Calculations on a tin vacancy paired with an antimony atom occupying a tin lattice site (V(Sn)–Sb(Sn)) in rutile SnO2 (P42/mnm) (charge -2, spin 1/2, about C1 symmetry, nucleus: Sn with 6 O at 1.93 to 2.12 Å, 2.09 Å from the atom with the most spin) with HSE06 (remark: not fully relaxed; the isotropic part lacks core polarization) yield a principal ¹¹⁹Sn hyperfine coupling constant of smallest magnitude of 149 MHz, a principal ¹¹⁹Sn hyperfine coupling constant of intermediate magnitude of 150 MHz and a largest-magnitude principal value of the ¹¹⁹Sn hyperfine tensor of 168 MHz.